First-principles data

a free-standing (001) film of 8 cation layers cut from polar orthorhombic (Pca21) HfO2, polar axis c, with 2 H2O taken up on each face per 26 Å² cell, faces named by its polarization as cut | r2SCAN+rVV10 (remark: not checked against measurements; the film left that phase as it relaxed, and what it became depends on the search; sensitive to the arrangement of H; the k-mesh can miss a band edge) | ionization energy at the positive polar face 4.90 eV | ionisation energy at the polarisation's negative face 5.35 eV